When Ga$_4$Pt$_6$La (space group P$\bar{6}$m2) is calculated with DFT (r2SCAN), the Re(ε) at 633 nm is -0.91 and the optical dielectric constant (imaginary part, 633 nm) is 22.
When Na3Mn4F12 (space group Im-3) is calculated with r2SCAN+U, the Re(ε) at 633 nm is 1.2 and the optical dielectric constant (imaginary part, 633 nm) is 0.04.
When Nb3WB4 (space group Pm) is calculated with DFT (r2SCAN), the Re(ε) at 633 nm is 2.9 and the optical dielectric constant (imaginary part, 633 nm) is 21.
We ran DFT (r2SCAN) on Al$_3$TaTi$_4$ (space group P4/mmm) and found that its Re(ε) at 633 nm is 0.83 and its optical dielectric constant (imaginary part, 633 nm) is 22.
When RhCaSr$_2$Ba (space group P4/mmm) is calculated with DFT (r2SCAN), the Re(ε) at 633 nm is -1.1 and the optical dielectric constant (imaginary part, 633 nm) is 11.
We ran DFT (r2SCAN) on AlCr$_3$C (space group Pm$\bar{3}$m) and found that its Re(ε) at 633 nm is 4.6 and its optical dielectric constant (imaginary part, 633 nm) is 21.
When NbBaAs (space group P4/nmm) is calculated with r2SCAN+rVV10, the Re(ε) at 633 nm is 7.4 and the optical dielectric constant (imaginary part, 633 nm) is 9.1.
When GaRuNb (space group P6$_3$/mmc) is calculated with DFT (r2SCAN), the Re(ε) at 633 nm is -2.0 and the optical dielectric constant (imaginary part, 633 nm) is 26.
We ran DFT (r2SCAN) on InZr$_3$C (space group Cmcm) and found that its Re(ε) at 633 nm is 4.8 and its optical dielectric constant (imaginary part, 633 nm) is 17.
We ran r2SCAN+rVV10 on Ca2RhAl (space group R3m) and found that its Re(ε) at 633 nm is -4.9 and its optical dielectric constant (imaginary part, 633 nm) is 8.5.
We ran DFT (r2SCAN) on ScHfRh2 (space group Fm-3m) and found that its Re(ε) at 633 nm is -2.0 and its optical dielectric constant (imaginary part, 633 nm) is 9.1.
We ran DFT (r2SCAN) on Sn$_6$MgLa (space group P4/mmm) and found that its Re(ε) at 633 nm is -28 and its optical dielectric constant (imaginary part, 633 nm) is 23.